Calculated properties

formula & symmetry & system & method & remark & result \\
\hline
Hf4Ru5Ga & P4/mmm & - & MACE-MPA-0 (machine-learned potential) & without LO-TO splitting & highest zone-center phonon 218 cm⁻¹ \\
Ni4YSi6 & I-42m, no. 121 & - & PET-OMat-S (machine-learned potential) & - & formation energy -0.44 eV per atom \\
I2Br & C2, no. 5 & +0.5% uniaxial strain along [100] & GW (G0W0 from HSE06) & doubtful: the step to a band edge, which was taken from another method's bands, may not hold here & calculated band gap 2.89 eV \\
HoNaRbKF6 & P42/mmc, no. 131 & - & B3LYP & doubtful: it includes the strain energy of another functional's geometry & energy relative to the F-43m order 56.31 meV/atom \\
CsSrBiBr6 & P-31c & on the lattice of CsCaBiBr6 & r²SCAN & - & electron effective mass 2.14 electron masses \\
BaB2O4 & R3c & +2% uniaxial strain along [0001] & PET-OMat-S (machine-learned potential) & - & energy relative to the unstrained cell 0.691 meV/atom; uniaxial stress, positive in tension 0.734 GPa \\
La2PtPd & Pmc21 & - & r²SCAN & - & volume 25.4 Å³ per atom \\
Pd8Ag & I4/mmm & - & PBEsol & - & volume 14.7 Å³ per atom \\
ZnCa2Sb2 & C2/m, no. 12 & +2% biaxial strain in the (010) plane & HSE06 & - & volume 28.5 Å³ per atom \\
HfSTe & F-43m & - & vdW-DF-cx & - & calculated band gap 0.00 eV \\
HfVSnS6 & P3m1 & spins ferromagnetic & HSE06+D3(BJ) & - & magnetic moment 0.11 μB per atom \\
Al15AgNi2Nb3 & Cm, no. 8 & - & SevenNet-0 (machine-learned potential) & - & bulk modulus 115 GPa \\
Al2Co & Fm-3m, no. 225 & - & PBEsol & - & bulk modulus 125 GPa \\
AgLiRbF6 & P-31c, no. 163 & - & PBEsol & doubtful: the average over energy may be far from the value at the Fermi level itself, and can even change the other way & density of states within about 0.4 eV of the Fermi level 0.606 states/eV per atom \\
Rb4Mg2SnSi & Amm2 & - & PBE0-1/3 & - & volume 40.8 Å³ per atom \\
Mo2HfC2 & R-3m, no. 166 & - & MACE-MPA-0 (machine-learned potential) & - & bulk modulus 260 GPa \\
Ga3InBP5 & R3m, no. 160 & -2.25% biaxial strain in the (11-20) plane & HSE06 & doubtful: the cell may not be fully relaxed & calculated smallest direct gap 0.840 eV; mean in-plane stress, positive in tension -5.219 GPa \\
Ga2Al2Co2Mn & P-4m2, no. 115 & - & PBEsol+DMFT & - & calculated band gap 0.00 eV \\
C4H5N3O5 & P-1, no. 2 & - & rVV10 & doubtful & electron effective mass 5.38 electron masses \\
W3VO8 & Immm, no. 71 & -3.6% uniaxial strain along [001], other dimensions held & PBEsol & - & density of states within about 0.4 eV of the Fermi level 0.387 states/eV per atom; spin polarisation near the Fermi level 3.51 %; largest spin moment on one atom 0.637 μB; energy relative to the unstrained cell 31.64 meV/atom; uniaxial stress, positive in tension -26.81 GPa \\
BeZn4S3Se2 & I-4m2 & - & PBEsol & - & density 4.498 g/cm³; mean distance to the nearest neighbour 2.300 Å; lattice constant a 3.791 Å; lattice constant c 26.96 Å; mean distance from the Be site to its 4 nearest neighbours 2.253 Å \\
AlAgS2 & Pna21, no. 33 & +3% uniaxial strain along [001] & HSE06 & - & electron effective mass 0.24 electron masses \\
CdZn2CuLa3Si2 & Amm2, no. 38 & - & PET-MAD-S 1.6 (machine-learned potential) & - & formation energy -0.52 eV per atom \\
Cu3Au4Ni & Pmmm, no. 47 & - & PBEsol & - & volume 14.1 Å³ per atom \\